## hafnium on the indium site near the interface of a-HfO2 on a-In2O3, a-In2O3 side, 3.0 Å from interface 1, site with 6 O nearest neighbors
r2SCAN results
remark: one site in one model; a metastable level in HSE06; the glass itself may hold the carrier; includes a wider rearrangement of the stack; involves a charge at which the stack's own anions bond to each other; not converged with the cell's size
defect level (+3/+2) above E_V of a-In2O3: 0.66 eV